Calculated properties

DD-PBE0 predicts that N on O's site in amorphous InGaZnO4 (cooled at 3 K/ps) (at an O site originally bonded to Ga at 1.84 Å, Ga at 1.86 Å, In at 2.20 Å) (remark: a learned potential made the glass; not checked against measurements, and a related check on crystals missed; a single hole may be bound too weakly; one site in one model; includes a lasting rearrangement of the glass) has an effective electron–electron correlation energy U of 0.09 eV.